First-principles data

Calculations on Al₂GaPAs₂ (P3m1) (biaxially strained by +2.25% in the (0001) plane, cell otherwise fixed) with CHGNet 0.3.0+D3(BJ) (machine-learned potential) yield an E(ε) − E(0) of 9.509 meV per atom and a mean in-plane stress σ∥ (positive = tensile) of 2.891 GPa. With MACE-MPA-0 (machine-learned potential), we obtain for ZnAu₄ (R-3m) (-1.2% isotropic strain within the (0001) plane) an E(ε) − E(0) of 1.882 meV per atom and a mean in-plane stress σ∥ (positive = tensile) of -1.474 GPa. Calculations on SnGeO4 (P21/c) (+1% biaxial strain in the (001) plane, other dimensions held) with PET-OMat-S (machine-learned potential) yield an E(ε) − E(0) of 2.635 meV per atom and a mean in-plane stress σ∥ (positive = tensile) of 3.691 GPa. Calculations on SnGe (P6₃mc) (under uniaxial strain of +2.4% in the [0001] direction, other dimensions fixed) with GFN1-xTB (tight binding) yield an E(ε) − E(0) of 5.818 meV per atom and a uniaxial stress σ (positive in tension) of 2.588 GPa. Calculations on Zn₄GeSi₃N₈ (P-4) (-0.8% isotropic strain within the (110) plane) with PET-OMAD-S (machine-learned potential) yield an E(ε) − E(0) of 1.713 meV per atom and a mean in-plane stress σ∥ (positive = tensile) of -3.291 GPa. Calculations on Ca₃SiO (Imma) (+1% isotropic strain within the (001) plane) with PET-OMAD-S (machine-learned potential) yield an E(ε) − E(0) of 1.781 meV per atom and a mean in-plane stress σ∥ (positive = tensile) of 1.383 GPa. Calculations on Sn₂Si₃Ge₅ (R3m) (-0.75% isotropic strain within the (11-20) plane) with GFN1-xTB (tight binding) yield an E(ε) − E(0) of 1.043 meV per atom and a mean in-plane stress σ∥ (positive = tensile) of -0.875 GPa. With PET-MAD-S 1.6 (machine-learned potential), we obtain for Mo2NbCN2 (Pm) (-3.6% biaxial strain in the (001) plane, other dimensions held) an E(ε) − E(0) of 62.59 meV per atom and a mean in-plane stress σ∥ (positive = tensile) of -26.98 GPa. Calculations on vacancy-ordered double perovskite Rb₂TeCl₆ (Fm-3m) (-3.6% isotropic strain within the (001) plane) with PET-MAD-S 1.6 (machine-learned potential) yield an E(ε) − E(0) of 6.914 meV per atom and a mean in-plane stress σ∥ (positive = tensile) of -1.156 GPa. With PET-OMat-S (machine-learned potential), we obtain for Al₂Sc₅N₇ (R-3m) (+1.5% isotropic strain within the (0001) plane) an E(ε) − E(0) of 7.084 meV per atom and a mean in-plane stress σ∥ (positive = tensile) of 6.959 GPa. With PET-OMAD-S (machine-learned potential), we obtain for delta′-Ti₂N (I4₁/amd) (+1% isotropic strain within the (001) plane) an E(ε) − E(0) of 3.012 meV per atom and a mean in-plane stress σ∥ (positive = tensile) of 3.830 GPa. With PBE+D3(BJ), we obtain for Ga₃InSe₃S (P3m1) (uniaxially strained by +4.5% along [1-100]) an E(ε) − E(0) of 11.23 meV per atom and a uniaxial stress σ (positive in tension) of 3.173 GPa.